According to r²SCAN+D3(BJ), rhombohedral In1 Sb1 Se1 Te2 (space group R3m, #160) has an energy measured from that of the R-3m ordering with an unlike-pair fraction of 33% of -4.840 meV per atom.